Computed values

r²SCAN on r²SCAN+rVV10 geometries gives a surface Si atom (bonded to Cl and 2 Si, and to S of the adsorbate; 1.9 Å below the adsorbate-free surface's top heavy atom) beside reacted SO2 (inserted into a surface Si-Si bond) on Cl-terminated Si(100)-(2×1) (one Cl per dimer atom) (adsorbed at an areal density of 0.85/nm²) (remark: other products may be lower) a ground-state q_Bader(Si) of 0.96 e and a Q_Bader of Si (final state, incl. core-hole charge) of -0.06 e.